Computed values

[DFT (LDA)] NaZr₂BiTe₂ (No. 166), at 4.5 GPa: theoretical electronic band gap = 0.00 eV
[GW (G₀W₀@r²SCAN)] ordered Ge₀.₂Si₀.₈ (No. 12): theoretical electronic band gap = 1.09 eV; vs experiment: Ge0.2Si0.8 (alloy, amorphous): optical gap 1.62 eV (film, hydrogenated (a-Si1-xGex:H), glow discharge)
[optB88-vdW] Au₄AgSn₃ (No. 25), +2% uniaxial strain along [001], other dimensions held (remark: doubtful: it relaxed to a cell whose proportions differ from the given one's by over 8%): theoretical electronic band gap = 0.00 eV
[DFT-HSE06] ordered Sn₀.₅Si₀.₅O₂ (No. 82), +4.5% biaxial strain in the (001) plane: theoretical electronic band gap = 5.21 eV
[PBEsol+U] Sr₂TiSnO₆ (No. 87): theoretical electronic band gap = 3.10 eV
[HISS] ordered BaZn₀.₇₅Cd₀.₂₅Sn (No. 44): theoretical electronic band gap = 0.00 eV
[DFT-HSE06] Rb2AgRhH6 (P-3m1), -4.5% biaxial strain in the (0001) plane, other dimensions held: theoretical electronic band gap = 3.44 eV
[HSE03] ordered Hf₀.₅Ti₀.₂₅Zr₀.₂₅N (No. 10), on the lattice of Hf2TiNbN4: theoretical electronic band gap = 0.00 eV
[GW (G₀W₀@r²SCAN)] ordered In₀.₆Al₀.₄N (No. 44): theoretical electronic band gap = 1.73 eV; vs experiment: In0.6Al0.4N (alloy, P63mc): optical gap 2.3 eV (film, 298 K, apparent gap, high residual carrier concentration, optical transmittance)
[HISS] CoNiCuSn₂ (No. 156): theoretical electronic band gap = 0.00 eV
[HSE06+D3(BJ)] CuAlCOCl₄ (No. 2), -0.5% uniaxial strain along [100] (remark: doubtful: the cell may not be fully relaxed): theoretical electronic band gap = 5.55 eV
[DFT-HSE06] TaAsSe (Pbcm): theoretical electronic band gap = 0.00 eV
[DFT-HSE06] InAl₂N₃ (No. 156), +3% uniaxial strain along [0001]: theoretical electronic band gap = 2.00 eV
[HSE03] RhCd₂ (No. 123): theoretical electronic band gap = 0.00 eV
[TPSSh] In₃Al₃As₂Sb₄ (No. 156): theoretical electronic band gap = 0.18 eV
[DFT-HSE06] Al₃BP₄ (No. 186): theoretical electronic band gap = 1.73 eV
[DD-PBE0] B4 MgSe, +1.5% uniaxial strain along [11-20], other dimensions held: theoretical electronic band gap = 3.97 eV; vs experiment: unstrained MgSe (zinc blende, F-43m): band gap 4.05 eV (300 K)
[DFT (LDA)] Zr₂As (No. 139), +2% uniaxial strain along [001], other dimensions held: theoretical electronic band gap = 0.00 eV
[DFT-HSE06] ReNi₅ (No. 189): theoretical electronic band gap = 0.00 eV
[DFT-r2SCAN] Mg6TiO8 (Fm-3m), +1.5% uniaxial strain along [001]: theoretical electronic band gap = 4.11 eV
[DFT (LDA)] MoRu₃ (No. 139): theoretical electronic band gap = 0.00 eV
[DD-r²SCANH] GaAlSeS (P3m1), -2% biaxial strain in the (0001) plane: theoretical electronic band gap = 2.50 eV
[rSCAN] KPH2 (Imm2): theoretical electronic band gap = 2.42 eV
[HLE16] PbSi5 (C2/m), +2.4% biaxial strain in the (001) plane: theoretical electronic band gap = 0.43 eV